orthorhombic Ca2 N3 P1(001) surface [Cmce, no. 64], 5.6 Å film
functional: DFT (PBEsol)
surface energy per unit area: 1.23 J m⁻²

YSc4 [I4/m], (110) surface, 15.5 Å film
functional: DFT-LDA
remark: doubtful: it includes the strain energy of another functional's geometry
surface energy per unit area: 1.36 J m⁻²

orthorhombic Ca1 Se4 Y2(110) surface [Imma, no. 74], 14.5 Å film
functional: HSEsol+SOC
remark: doubtful: it includes the strain energy of another functional's geometry
surface energy per unit area: 0.45 J m⁻²

monoclinic N5 Zr4(001) surface [C2/m, no. 12], 6.8 Å film
functional: rMS-RPBEl
remark: doubtful: it includes the strain energy of another functional's geometry
surface energy per unit area: 1.15 J m⁻²